## film of CrB₄(101) on cubic ZnS(110), fit 2
r2SCAN+rVV10 results
shortest interatomic distance across the interface: 1.91 angstrom
interface dipole potential: 0.744 eV

## OsTi in contact with HfO₂
r2SCAN with HSE06 band edges results
remark: a learned potential made the glass; doubtful
ΦBp: 4.19 eV